HSE06 on r2SCAN geometries gives Si (Fd-3m) with Sb on 1.85% of the Si sites (9.2×10²⁰ cm⁻³) (periodic array of neutral dopants, at the undoped r2SCAN lattice, no spin-orbit coupling) (remark: this method missed its lab check) an optical effective mass (undoped host with as many electrons in rigid bands) of 0.355 m_e and a unscreened plasma energy (undoped host with as many electrons in rigid bands) of 1.89 eV.
HSE06 on r2SCAN+rVV10 geometries predicts that zinc blende AlN with Ca on 8.33% of the cation sites and Ti on 8.33% of the cation sites (stress-free, one quasi-random Al40Ca4Ti4N48 cell) (remark: not checked against measurements) has an energy relative to the wurtzite phase of 54.8 meV per formula unit.
PBEsol (partly with r2SCAN force constants) + T-matrix and Boltzmann transport gives a Ge_Sb center in gallium antimonide-I (defects of charge -1, ignoring scattering from mobile carriers) (remark: the same calculation in r2SCAN missed its lab check on dopants that give free carriers; the defect's scattering is probably a little low; the host's gap nearly or wholly closes in this functional) a lattice thermal conductivity at 300 K (1e17 defects/cm³) of 29.9 W/(m K), a lattice thermal conductivity at 300 K (1e18 defects/cm³) of 29.9 W/(m K), a lattice thermal conductivity at 300 K (1e19 defects/cm³) of 29.4 W/(m K), a lattice thermal conductivity at 300 K (1e20 defects/cm³) of 25.6 W/(m K) and a lattice thermal conductivity at 300 K (1e21 defects/cm³) of 14.7 W/(m K).
r2SCAN predicts that H_i in amorphous InGaZnO4 (0 charge state, H–Zn and H–In bond lengths 1.71 and 2.21 Å, shortest H···O distance 2.57 Å) (remark: a learned potential made the glass) has a Bader charge of H of -0.21 e.
optB88-vdW//r2SCAN+rVV10 gives PH3 adsorbed on amorphous SiO2 with 4.1×10¹⁴ OH/cm² (1.45 nm² periodic slab model) (remark: not checked against measurements; one patch of a glass that a learned potential made; the slab has a lower form) a molecular adsorption energy (negative if bound) of -0.56 eV.
r2SCAN ΔSCF on r2SCAN+rVV10 geometries gives a surface Si atom (bonded to 3 Si, and to Si of the adsorbate; level with the adsorbate-free surface's top heavy atom) beside the adsorbed product of the step Si-H* + SiH2(NEt2)2 → Si-SiH2(NEt2)* + HNEt2 on H-terminated Si(100)-(2×1) (one H per dimer atom) (surface coverage 0.85 nm⁻²) (remark: its lab check passed, but had no case like this; the product may have lower forms) a core-level Si 2p3/2 binding energy (from the vacuum level of the adsorbate-free surface, calibrated to one measured line) of 103.75 eV, a core-level Si 2p3/2 binding-energy shift (relative to the substrate's own line) of -0.09 eV, an initial-state part of the Si 2p3/2 shift (relative to the substrate's own line) of -0.19 eV and a final-state (screening) part of the Si 2p3/2 shift (relative to the substrate's own line) of 0.10 eV.
r2SCAN+rVV10 gives SiCl4 on 1 ML fcc-site H preadsorbed on Co(0001) (adsorbed without dissociation, 1.19/nm²) a net Bader charge on the adsorbate of -0.01 e, a work function change on adsorption of -0.08 eV and a magnitude of the adsorbate's Hirshfeld spin moment of 0.00 μB.
PBE0-D3(BJ) on r2SCAN+rVV10 geometries predicts that the reaction Si-Si + HF → Si-F + H-Si of one molecule with one Si-Si bond in amorphous H12Si108 (a-Si:H, 10 at.% H) (at one 2.43 Å bond picked for a low product, with the attacked Si bonded to 4 Si, and the leaving Si to 4 Si at angles of 62°, 91° and 119° to the bond) (remark: the same calculation in r2SCAN+rVV10 missed its lab check on reaction energies; a learned potential made the glass; some cells of the glass have a lower form) has a reaction energy (from the free gas and the empty glass, negative if favourable) of -2.19 eV.
r2SCAN ΔSCF on r2SCAN+rVV10 geometries gives a surface Hf atom (bonded to 6 O, and to Cl of the adsorbate; 1.4 Å below the adsorbate-free surface's top heavy atom; one of 3 alike) beside the adsorbed product of the step HfCl4 → HfCl3* + Cl* on pristine (-111) facet of m-HfO2 (surface coverage 0.76 nm⁻²) (remark: its lab check passed, but had no case like this; the product may have lower forms; less sure for a transition metal in a compound) a core-level Hf 4f7/2 binding-energy shift (relative to the substrate's own line) of 0.09 eV, an initial-state part of the Hf 4f7/2 shift (relative to the substrate's own line) of 0.07 eV and a final-state (screening) part of the Hf 4f7/2 shift (relative to the substrate's own line) of 0.02 eV.
PBEsol on HSE06 geometries gives a Fe_i center in sapphire (aluminum oxide) (charge -1, spin 1/2, about C1 symmetry, nucleus: Fe with 3 O at 1.86 to 2.08 Å and 3 Al at 2.14 to 2.26 Å, part of the defect and with the most spin) (remark: this charge is never the stable one) a net spin on the atom (in its Voronoi cell) of 0.991 electrons.
r2SCAN+rVV10//rev-vdW-DF2 predicts that HCN* → CH* + N* over Ru(0001) with a CH precoverage of 9.8 per nm² (periodic surface cell of 1.02 square nanometres) (remark: the same calculation in rev-vdW-DF2 missed its lab check on clean surfaces' barriers) has an activation barrier from the adsorbed reactant of 0.84 eV, a reverse activation barrier from the separately adsorbed products of 1.52 eV and an energy of the transition state less that on the clean surface, both relative to the gas of 0.89 eV.
rev-vdW-DF2//r2SCAN+rVV10 gives the reaction Cl* + H* → HCl(g) (recombinative desorption) at neighbouring atoms of two dimers in one row (Ge-Cl and Si-H) on clean Ge(001)-(2×1) apart from the reaction site (2.56 nm² simulation cell) (remark: r2SCAN+rVV10 missed its lab check on barriers; no saddle was found) an activation barrier of 1.83 eV.
HSE06 on r2SCAN+rVV10 geometries predicts that a free-standing (100) film of 6 cation layers cut from non-polar orthorhombic (Pbcn) ZrO2 (indexed on a 5.0 × 5.6 × 5.2 Å cell, with 2 H2O taken up on each face per 29 Å² cell) (remark: not checked against measurements; the Pbcn crystal isn't quite a minimum; sensitive to the arrangement of H) has a magnitude of the difference between its faces' vacuum levels of 0.00 eV and a change in ionisation energy from the bare film (from the bulk band edge, mean of both faces) of -2.00 eV.
ωB97M-V//ωB97X-D3(BJ) gives the polar dissociation of an isolated TiHF molecule to TiH⁺ and F⁻ by electron impact (remark: not checked against measurements) a thermochemical threshold energy at 0 K of 9.49 eV.
HSE06-D3(BJ)//r2SCAN+rVV10 predicts that the reaction GeH2(g) + H* → GeH3* (insertion in a surface bond) at a surface Ge atom on H-covered Ge(111) (1.25 nm² cell) (remark: not checked against measurements) has an adsorption energy before reaction (negative if bound) of -0.91 eV and a reaction energy (from the separated reactants to the product) of -2.45 eV.
HSE06 predicts that the F-for-O substitution in amorphous In-Ga oxide with 1 In to every 2 Ga (mean over 4 sites with 2 Ga around the defect's anion, Fermi level at the conduction band minimum, against ½F2 and ½O2) (remark: a learned potential made the glass; not checked against measurements; some sites trap no further electrons; some of its traps are shallow in r2SCAN, and may ionise in a larger cell) has a formation energy (charge -1) of 1.19 eV.
RPBE predicts that the fcc Ir(111)/B/fcc Ir(111) junction with 6.9 B atoms per nm² (bottom-up stacking order, aligned close-packed rows, the two electrodes twinned with respect to each other) (remark: the same calculation in r2SCAN missed its lab check; an idealized interface) has a work of separation (at the weakest cut) of 3.92 J/m².
PW6B95-D3(BJ)//ωB97X-D3(BJ) gives the product complex for the gas-phase ligand-exchange reaction TaBr5 + AlI3 → TaBr4I + AlBrI2 (in the singlet electronic state) (remark: not checked against measurements) an enthalpy at 298 K relative to the separated reactants of -99.1 kJ/mol.
r2SCAN+rVV10//rev-vdW-DF2 predicts that scission of surface-bound Si(CH3)(OH) into surface-bound SiCH3 and OH on W(110) (remark: the same calculation in rev-vdW-DF2 missed its lab check) has an activation barrier from the adsorbed reactant of 0.19 eV.
r2SCAN gives C2/m β-Ga2O3 with 5.56% Cl-for-O substitution (3.2×10²¹ dopants per cm³) (periodic array of neutral dopants, site beside 3 Ga (1 of them tetrahedral), at the undoped r2SCAN lattice, no spin-orbit coupling) (remark: not checked against measurements) a Fermi level above the conduction band edge (undoped host with as many electrons in rigid bands) of 1.895 eV and a density of states at the Fermi level (undoped host with as many electrons in rigid bands) of 3.6e+21 per eV per cm³.
scalar-relativistic CCSD(T) predicts that a neutral Pd atom interacting with a neutral Te atom in vacuum (lowest-energy electronic solution found, classical scattering integral over the repulsive part of the pair potential, energy as E_CM) (remark: not checked against measurements) has a momentum-transfer cross section (at 100 eV) of 5.33 Å².
rev-vdW-DF2//r2SCAN+rVV10 predicts that the reaction 1/2 H2(g) → H(surface) on H adsorbed on clean Ni(110), coverage 1.5 nm⁻² (in-plane supercell area: 0.68 nm2) (remark: r2SCAN+rVV10 missed its lab check; its electronic state is in doubt) has a mean reaction energy (from zero up to this coverage) of -0.38 eV.
r2SCAN molecular dynamics gives one impact of a neutral 25 eV O atom on clean (111) surface of copper (perpendicular incidence, nominal impact point 0.1 Å from the topmost Cu, incidence axis 0.10 Å from Cu in the top layer and 1.36 Å from Cu 2.1 Å below that layer, T_s = 0 K, depth zero at the host's topmost atom and increasing into the bulk) (remark: one trajectory, not a mean) a depth of the projectile (at 24.8 fs) of -2.22 Å.
r2SCAN+rVV10 gives a 3-layer MoSe2 slab with the stacking sequence AbA BcB CaC (registry given bottom first, anions in caps, symmetric dual-gate FET doping, electronic T = 300 K, frozen ions) (remark: not checked against measurements; rough if the carriers fill a light pocket) a Fermi level minus the valence band maximum with 3×10¹³ holes per cm² of -66 meV, a Fermi level minus the valence band maximum with 1×10¹³ holes per cm² of -8 meV, a Fermi level minus the valence band maximum with 0.3×10¹³ holes per cm² of 32 meV, a Fermi level minus the conduction band minimum with 0.3×10¹³ electrons per cm² of -73 meV, a Fermi level minus the conduction band minimum with 1×10¹³ electrons per cm² of -41 meV and a Fermi level minus the conduction band minimum with 3×10¹³ electrons per cm² of -9 meV.
PBEsol at r2SCAN's lattice predicts that the C_O–Ca_Ga pair in monoclinic gallium(III) oxide (charge 0, at a 6-fold site of Ga and a 3-fold site of O, C1 symmetry, local vibrational mode: the only one, mainly a stretch of O-C) (remark: its lab check passed, but had no case like this) has a harmonic wavenumber of 1025 cm-1.
r2SCAN + a Boltzmann size-effect model gives Rh2Si in Pnma ((100) top surface, current along [010], single crystal with fully diffuse surfaces) (remark: not checked against measurements; its bulk resistivity comes from a calculation that missed its lab check) a square-wire resistivity at 295 K (5 nm wide) of 98.7 μΩ cm, a square-wire resistivity at 295 K (10 nm wide) of 80.3 μΩ cm and a square-wire resistivity at 295 K (20 nm wide) of 71.5 μΩ cm.
rev-vdW-DF2//r2SCAN+rVV10 gives adsorbed RuO4 on clean InP(110) (coverage 0.68 per nm², reacted: split into RuO3 (on In and P) and O (on In and P), 1 Ru-O bond opened) (remark: the same calculation in r2SCAN+rVV10 missed its lab check; other products may be lower) a reactive adsorption energy from the gas (negative if exothermic) of -3.61 eV.
r2SCAN ΔSCF on r2SCAN+rVV10 geometries gives a surface Mo atom (bonded to O and 10 Mo, and to Cl of the adsorbate; 1.1 Å below the adsorbate-free surface's top heavy atom; one of 4 alike) beside reacted HfCl4 (split into Cl3Hf (on Mo and O) and Cl (on Mo)) on Mo(110), with half a layer of O in threefold hollows (2×1) (coverage 0.89 per nm²) (remark: its lab check passed, but had no case like this; other products may be lower) a core-level Mo 3d5/2 binding energy (from the Fermi level, calibrated to one measured line) of 227.99 eV, a core-level Mo 3d5/2 binding-energy shift (relative to the substrate's own line) of 0.09 eV, an initial-state part of the Mo 3d5/2 shift (relative to the substrate's own line) of 0.27 eV and a final-state (screening) part of the Mo 3d5/2 shift (relative to the substrate's own line) of -0.18 eV.
rev-vdW-DF2 predicts that Ni_Al in Al3Sc(111) (top surface layer, Al/Sc-terminated) (Ni moves off-site on relaxation) (remark: this method missed its lab check on pure metals) has a substitution energy (Ni taken from ferromagnetic solid Ni, Al returned to solid Al) of 0.36 eV and a segregation energy (from the like site 4.9 Å deep, negative if this site is favored) of 0.33 eV.
rev-vdW-DF2 gives the reaction RhCp(CO)2* + O* → RhCp(CO)* + CO2* on Rh(111) (remark: this method missed its lab check; a lower path, on which other bonds change too, may exist) an activation barrier from the separately adsorbed reactants of 1.31 eV.
ωB97M-V/SMD//B3LYP-D4 predicts that hydrolysis of the Ge–N bond by liquid water in the Ge(OH)3-NHGe(OH)3 cluster model of an oxidized germanium nitride surface (associative mechanism in pure water, 3 extra explicit H2O, alternative to the lowest-energy path found) (remark: this method missed its lab check) has a Gibbs energy barrier at 25 °C (largest rise from the reactants or any minimum reached first) of 65.1 kJ/mol.
PBE0-D3(BJ) gives the gas-phase reaction SiCl3CH3 → SiCl2CH2 + HCl a reaction enthalpy at 298 K of 346.9 kJ/mol and a reaction entropy at 298 K and 1 bar of 151 J/(mol K).